{"compound": "In2K3RbSb2", "space_group": "Pm, monoclinic", "system": "on the lattice of K3RbAg2Sb2", "method": "PBEsol", "density of states within about 0.2 eV of the Fermi energy [states/eV per atom]": 0.458}